DFT results

| Formula | System | Method | Remark | Result |
|---|---|---|---|---|
| amorphous ternary oxide containing gallium and zinc in a mole ratio of 1 to 1 | Ga atom (neighbours O at 1.81, 1.83, 1.85 and 1.87 Å; nearest metal Zn at 3.17 Å; 2.56 Å from the defect) at interstitial H (charge +1; as a hydroxyl; nearest metals Ga at 2.4 Å, Zn at 2.5 Å, Ga at 2.6 Å, Zn at 3.1 Å and Zn at 3.1 Å) | r²SCAN | such values missed their lab check; a learned potential made the glass; includes a lasting rearrangement of the glass | C_Q (e²qQ/h) of ⁷¹Ga -13.4 MHz; electric-field-gradient (EFG) asymmetry η 0.73 |
| amorphous ternary oxide containing gallium and zinc in a mole ratio of 5 to 1 | Ga atom (bonded to 4 O; 2.98 Å from the defect) at interstitial H (charge -1; as H on metal; nearest metals Ga at 1.5 Å, Zn at 2.2 Å, Ga at 2.7 Å, Ga at 3.0 Å and Ga at 3.3 Å) | HSE06 on r2SCAN geometries | such values missed their lab check; a learned potential made the glass; usually not the lowest form at this charge; includes a lasting rearrangement of the glass | C_Q (e²qQ/h) of ⁷¹Ga -18.1 MHz |
| am-Ga2O3 | Ga atom (with a share of the trapped electrons; neighbours O at 1.82, 1.88 and 1.93 Å; nearest metal Ga at 2.43 Å; 1.99 Å from the defect) at an O vacancy holding one H (charge -1; as H on metal; the missing O was bonded to 3 Ga; nearest metals Ga at 1.9 Å, Ga at 1.9 Å, Ga at 2.0 Å, Ga at 2.6 Å and Ga at 3.2 Å) | r²SCAN | such values missed their lab check; a learned potential made the glass; metals trap two of the electrons | C_Q (e²qQ/h) of ⁷¹Ga -26.5 MHz; electric-field-gradient (EFG) asymmetry η 0.22 |
| amorphous ternary oxide containing indium and gallium in a mole ratio of 1 to 5 | Ga atom (bonded to 4 O; 3.30 Å from the defect) at an O vacancy (charge +2; the missing O was bonded to 1 In and 2 Ga; nearest metals Ga at 2.1 Å, Ga at 2.3 Å, In at 2.4 Å, Ga at 3.1 Å and Ga at 3.2 Å) | r²SCAN | such values missed their lab check; a learned potential made the glass; includes a lasting rearrangement of the glass; the sign means little, as η is near 1 | C_Q (e²qQ/h) of ⁷¹Ga -18.7 MHz; electric-field-gradient (EFG) asymmetry η 0.91 |